We ran GFN1-xTB (tight binding) on W4S5Se3 (P3m1) ((0001) in-plane biaxial strain of -3%, no out-of-plane cell relaxation) and found that its strain energy per atom is 24.28 meV/atom and its average of the two in-plane principal stresses (tension taken as positive) is -7.807 GPa.

When ZrTiGe2 (Amm2) (-1.5% uniaxial strain along [100]) is calculated with PET-OMat-S (machine-learned potential), the strain energy per atom is 1.475 meV/atom and the uniaxial stress (tension positive) is -1.708 GPa.

When Ge15Si (Pm) (-3% uniaxial strain along [010]) is calculated with Tersoff (force field), the strain energy per atom is 9.000 meV/atom and the uniaxial stress (tension positive) is -4.236 GPa.

When AuTe2I (Pmma) (-2.4% uniaxial strain parallel to [010]) is calculated with PET-OMat-S (machine-learned potential), the strain energy per atom is 4.306 meV/atom and the uniaxial stress (tension positive) is -1.751 GPa.

When Cd8SSeTe6 (Pmm2) (+1% biaxial strain in the (100) plane, other dimensions held) is calculated with DFT-PBE, the strain energy per atom is 1.567 meV/atom and the average of the two in-plane principal stresses (tension taken as positive) is 0.849 GPa.

We ran PET-OMat-S (machine-learned potential) on Be2YN2Cl (P-6m2) ((0001)-plane biaxial strain: +1.6%) and found that its strain energy per atom is 6.058 meV/atom and its average of the two in-plane principal stresses (tension taken as positive) is 5.021 GPa.

When the gallium aluminum oxide GaAlO3 (R-3) ((0001)-plane biaxial strain: +0.8%) is calculated with PBEsol+D3, the strain energy per atom is 1.824 meV/atom and the average of the two in-plane principal stresses (tension taken as positive) is 3.961 GPa.

We ran MACE-MPA-0 (machine-learned potential) on Ge3Si3N8 (R3) (-2.4% uniaxial strain parallel to [0001]) and found that its strain energy per atom is 7.654 meV/atom and its uniaxial stress (tension positive) is -9.669 GPa.

When HfTiZr2S8 (C222) (+3% biaxial strain in the (100) plane) is calculated with GFN1-xTB (tight binding), the strain energy per atom is 6.976 meV/atom and the average of the two in-plane principal stresses (tension taken as positive) is 1.591 GPa.

When akimotoite (magnesium metasilicate) (R-3) ((0001)-plane biaxial strain: +1.5%) is calculated with PET-OMat-S (machine-learned potential), the strain energy per atom is 6.532 meV/atom and the average of the two in-plane principal stresses (tension taken as positive) is 7.515 GPa.

We ran GFN1-xTB (tight binding) on the zirconium titanium nitride ZrTi6N7 (C2/m) ((001)-plane biaxial strain: +1.6%) and found that its strain energy per atom is 6.997 meV/atom and its average of the two in-plane principal stresses (tension taken as positive) is 6.408 GPa.

When 2H-tungsten(IV) selenide ((0001)-plane biaxial strain: +1.2%) is calculated with PBE+D3(BJ), the strain energy per atom is 3.946 meV/atom and the average of the two in-plane principal stresses (tension taken as positive) is 2.672 GPa.